Within r2SCAN+rVV10, the reaction Ta-N-H* + TaCl5 → Ta-N-TaCl4* + HCl (next cycle's ligand exchange; following N-H* + TaCl5 → N-TaCl4* + HCl and then N-TaCl4* + NH3 → N-TaCl3(NH2)* + HCl and then N-TaCl3(NH2)* + NH3 → N-TaCl2(NH2)2* + HCl and then N-TaCl2(NH2)2* + NH3 → N-TaCl(NH2)3* + HCl and then N-TaCl(NH2)3* + NH3 → N-Ta(NH2)4* + HCl; the grafted Ta is bonded to one NH of the surface) on β-Si<sub>3</sub>N<sub>4</sub>(0001) slab with 6.0 NH<sub>2</sub> and 6.0 NH surface sites per nm² (simulation cell of area 1.50 nm²) is found to have a final length of the Ta-N bond formed in the reaction of 1.93 angstrom.